{"compound": "monoclinic Nb2Ta2Ti", "space_group": "C2/m", "method": "r2SCAN", "near-Fermi-level density of states (DOS, window half-width ≈ 0.2 eV) [states/eV per atom]": 1.432}
{"compound": "tetragonal WTaSi4 (101)", "space_group": "P4/mmm", "system": "12.0 Å slab", "method": "r2SCAN", "near-Fermi-level density of states (DOS, window half-width ≈ 0.2 eV) [states/eV per atom]": 0.399}
{"compound": "Nb3Pd", "space_group": "Cmmm", "system": "(010) surface, 8.7 Å film", "method": "HSE12s", "near-Fermi-level density of states (DOS, window half-width ≈ 0.2 eV) [states/eV per atom]": 0.873}
{"compound": "Pd5Sc4Ca", "system": "thin (110)-oriented layer, roughly 9 angstroms thick, using the ordered phase's crystallographic axes, outermost calcium atoms replaced by strontium", "method": "PBEsol", "near-Fermi-level density of states (DOS, window half-width ≈ 0.2 eV) [states/eV per atom]": 0.624}
{"compound": "tetragonal Al2Sc2La", "space_group": "P4/mbm", "method": "r2SCAN", "near-Fermi-level density of states (DOS, window half-width ≈ 0.2 eV) [states/eV per atom]": 0.834}
{"compound": "tetragonal Bi2AuSr (100)", "space_group": "P4/nmm", "system": "4.7 Å slab", "method": "r2SCAN", "near-Fermi-level density of states (DOS, window half-width ≈ 0.2 eV) [states/eV per atom]": 0.320}
{"compound": "Sn4Au5Cu", "system": "thin (110)-oriented layer, t ≈ 12 Å, outermost Sn atoms replaced with In", "method": "vdW-DF2", "near-Fermi-level density of states (DOS, window half-width ≈ 0.2 eV) [states/eV per atom]": 0.399}
{"compound": "Ti4AlSiN2", "space_group": "P-6m2", "system": "(11-20) surface, 4.4 Å film", "method": "r2SCAN", "near-Fermi-level density of states (DOS, window half-width ≈ 0.2 eV) [states/eV per atom]": 0.705}
{"compound": "tetragonal PtV7 (100)", "space_group": "I4/mmm", "system": "6.3 Å slab", "method": "r²SCAN+SOC", "near-Fermi-level density of states (DOS, window half-width ≈ 0.2 eV) [states/eV per atom]": 1.297}
{"compound": "Mo2Y2Ge2C", "system": "thin (100)-oriented layer, ~9 Å thick, indexed on the ordered crystal's axes", "method": "PBEsol", "near-Fermi-level density of states (DOS, window half-width ≈ 0.2 eV) [states/eV per atom]": 0.559}
{"compound": "Ba3SnCl2", "system": "(010) film, about 10 Å thick (on the ordered crystal's own axes)", "method": "BLYP", "near-Fermi-level density of states (DOS, window half-width ≈ 0.2 eV) [states/eV per atom]": 0.321}
{"compound": "tetragonal Sc4Y", "space_group": "I4/mmm", "method": "PBEsol", "near-Fermi-level density of states (DOS, window half-width ≈ 0.2 eV) [states/eV per atom]": 1.811, "Hill shear modulus [GPa]": 24.19, "isotropic Young's modulus in the Voigt–Reuss–Hill (VRH) scheme [GPa]": 62.66, "elastic tensor component C11 [GPa]": 91.31, "elastic tensor component C12 [GPa]": 18.82, "elastic tensor component C13 [GPa]": 42.84}